{"compound": "gaseous CFCl2Br", "system": "name: bromodichlorofluoromethane", "method": "ωB97M-V//ωB97X-D3(BJ)", "Br 4p share of the extra electron's orbital in the relaxed anion [%]": 51, "C 2p share of the extra electron's orbital in the relaxed anion [%]": 18, "C 2s share of the extra electron's orbital in the relaxed anion [%]": 12, "Cl 3p share of the extra electron's orbital in the relaxed anion [%]": 11, "share of the extra electron's orbital in the relaxed anion that lies outside the free atoms' occupied shells [%]": 4, "root-mean-square radius of the extra electron's orbital in the relaxed anion [Å]": 2.0}
{"compound": "gaseous SO2Br", "system": "name: bromodioxosulfur", "method": "ωB97M-V//ωB97X-D3(BJ)", "Br 4p share of the extra electron's orbital in the relaxed anion [%]": 67, "O 2p share of the extra electron's orbital in the relaxed anion [%]": 18, "S 3p share of the extra electron's orbital in the relaxed anion [%]": 8, "S 3s share of the extra electron's orbital in the relaxed anion [%]": 5, "root-mean-square radius of the extra electron's orbital in the relaxed anion [Å]": 1.9}
{"compound": "gaseous CF2ClBr", "system": "name: bromochlorodifluoromethane", "method": "ωB97M-V//ωB97X-D3(BJ)", "Br 4p share of the extra electron's orbital in the relaxed anion [%]": 53, "C 2p share of the extra electron's orbital in the relaxed anion [%]": 16, "C 2s share of the extra electron's orbital in the relaxed anion [%]": 14, "Cl 3p share of the extra electron's orbital in the relaxed anion [%]": 7, "F 2p share of the extra electron's orbital in the relaxed anion [%]": 6, "share of the extra electron's orbital in the relaxed anion that lies outside the free atoms' occupied shells [%]": 4}
{"compound": "gaseous AsOBr2", "system": "name: dibromooxoarsenic", "method": "ωB97M-V//ωB97X-D3(BJ)", "Br 4p share of the extra electron's orbital in the relaxed anion [%]": 39, "O 2p share of the extra electron's orbital in the relaxed anion [%]": 38, "As 4s share of the extra electron's orbital in the relaxed anion [%]": 11, "As 4p share of the extra electron's orbital in the relaxed anion [%]": 10, "root-mean-square radius of the extra electron's orbital in the relaxed anion [Å]": 2.2}
{"compound": "gaseous SF5Br", "system": "name: bromopentafluorosulfur", "method": "ωB97M-V//ωB97X-D3(BJ)", "Br 4p share of the extra electron's orbital in the relaxed anion [%]": 44, "F 2p share of the extra electron's orbital in the relaxed anion [%]": 26, "S 3s share of the extra electron's orbital in the relaxed anion [%]": 20, "S 3p share of the extra electron's orbital in the relaxed anion [%]": 8, "root-mean-square radius of the extra electron's orbital in the relaxed anion [Å]": 1.9}
{"compound": "gaseous Si2Br6", "system": "name: hexabromodisilane", "method": "ωB97M-V//ωB97X-D3(BJ)", "Br 4p share of the extra electron's orbital in the relaxed anion [%]": 35, "Si 3s share of the extra electron's orbital in the relaxed anion [%]": 31, "Si 3p share of the extra electron's orbital in the relaxed anion [%]": 26, "share of the extra electron's orbital in the relaxed anion that lies outside the free atoms' occupied shells [%]": 6, "root-mean-square radius of the extra electron's orbital in the relaxed anion [Å]": 2.6}